[r²SCAN] ZrTiSi [P-62m]: density of states within about 0.2 eV of the Fermi level = 0.573 states/eV per atom